| formula | space group | case | method | ΔE_Cl* (HSE06) [eV] |
|---|---|---|---|---|
| Ni6Si2B(11-21) slab | P-62m, no. 189 | - | the study of adsorption in HSE06 (starting from r2SCAN's structures) | -1.451 |
| La2CSe | R-3m | (10-14) surface, slab: large | the study of adsorption in HSE06 (starting from r2SCAN's structures) | -1.64 |
| Ti5CN4(10-110) slab | R-3m, no. 166 | - | the study of adsorption in HSE06 (starting from r2SCAN's structures) | -1.567 |
| Ti2Nb2C3 | R-3m | (10-17) surface | the study of adsorption in HSE06 (starting from r2SCAN's structures) | -2.895 |